Calculated properties

1. amorphous InGaZnO₄ (a-InGaZnO₄), In atom (bonded to 6 O at 2.12 to 2.26 Å), sample 3, generated by quenching, no defect introduced: LAK on r²SCAN geometries (remark: such values missed their lab check, which had only other elements; a learned potential made the glass) C_Q(¹¹⁵In) -206 MHz
2. amorphous In-Ga-Zn-O (In:Ga:Zn = 2:1:1), In atom (bonded to 5 O; to 6 O without the defect; 3.41 Å from the defect) at an O vacancy holding one H (charge -1; as H on metal; the missing O was bonded to 2 In and 1 Ga; nearest metals In at 1.9 Å, Ga at 2.1 Å, In at 2.3 Å, Zn at 2.7 Å and Zn at 3.2 Å): DFT (r2SCAN) (remark: such values missed their lab check, which had only other elements; a learned potential made the glass; it may ionize in a larger cell; metals trap two of the electrons, and in HSE06 such forms are almost never as stable as charge +1) C_Q(¹¹⁵In) -268 MHz, quadrupolar asymmetry parameter η_Q 0.10
3. amorphous In₂O₃ (a-In₂O₃), In atom (bonded to 6 O; 3.77 Å from the defect) at an O vacancy (charge +2; the missing O was bonded to 4 In; nearest metals In at 2.2 Å, In at 2.5 Å, In at 2.9 Å, In at 3.0 Å and In at 3.6 Å): DFT (r2SCAN) (remark: such values missed their lab check, which had only other elements; a learned potential made the glass) C_Q(¹¹⁵In) 143 MHz, quadrupolar asymmetry parameter η_Q 0.34
4. amorphous In-Ga-Zn-O (In:Ga:Zn = 2:2:1), In atom (neighbours O at 2.11, 2.12, 2.17, 2.34 and 2.39 Å; H at 1.89 Å; nearest metal Zn at 2.94 Å; 1.89 Å from the defect) at interstitial H (charge -1; as H on metal; nearest metals In at 1.9 Å, In at 2.0 Å, In at 2.2 Å, Zn at 2.9 Å and Ga at 3.2 Å): DFT (r2SCAN) (remark: such values missed their lab check, which had only other elements; a learned potential made the glass; usually not the lowest form at this charge) C_Q(¹¹⁵In) -173 MHz, quadrupolar asymmetry parameter η_Q 0.60
5. amorphous In-Ga-Zn-O (In:Ga:Zn = 3:1:2), In atom (bonded to 6 O; 3.95 Å from the defect) at interstitial H (charge -1; as a hydroxyl; nearest metals Ga at 2.3 Å, In at 2.7 Å, In at 2.7 Å, Zn at 3.1 Å and In at 3.2 Å): LAK on r²SCAN geometries (remark: such values missed their lab check, which had only other elements; a learned potential made the glass; metals trap two of the electrons, and in HSE06 such forms are almost never as stable as charge +1; includes a lasting rearrangement of the glass) C_Q(¹¹⁵In) -248 MHz
6. amorphous In-Ga-Zn-O (In:Ga:Zn = 10:1:1), In atom (bonded to 5 O; 3.79 Å from the defect) at an O vacancy (charge +2; the missing O was bonded to 4 In; nearest metals In at 2.1 Å, In at 2.3 Å, In at 2.7 Å, In at 2.9 Å and In at 3.2 Å): LAK on r²SCAN geometries (remark: such values missed their lab check, which had only other elements; a learned potential made the glass) C_Q(¹¹⁵In) 312 MHz
7. amorphous In-Ga-Zn-O (In:Ga:Zn = 4:2:3), In atom (bonded to 5 O; 2.81 Å from the defect) at interstitial H (charge +1; as a hydroxyl; nearest metals Zn at 2.4 Å, In at 2.4 Å, In at 2.7 Å, In at 2.8 Å and In at 3.0 Å): LAK on r²SCAN geometries (remark: such values missed their lab check, which had only other elements; a learned potential made the glass) C_Q(¹¹⁵In) -245 MHz
8. amorphous indium zinc oxide with an atomic In:Zn ratio of 5:1, In atom (bonded to 6 O; 3.21 Å from the defect) at interstitial H (charge +1; as a hydroxyl; nearest metals In at 2.4 Å, Zn at 2.5 Å, In at 2.6 Å, Zn at 2.9 Å and In at 3.2 Å): LAK on r²SCAN geometries (remark: such values missed their lab check, which had only other elements; a learned potential made the glass) C_Q(¹¹⁵In) -314 MHz